Q: What does DFT-HSE06 give for Ba2Pb6Se5S3 in I4/mmm (remark: doubtful: the cell and its end members may not have kept one structure)?
A: The BaPb3S4–BaPb3Se4 mixing energy (P4/mmm endmembers as reference) is 11.45 meV per atom.